{"formula": "RbScSSe", "sg": "#160", "xc": "DFT-HSE06", "formation energy [eV per atom]": -1.8}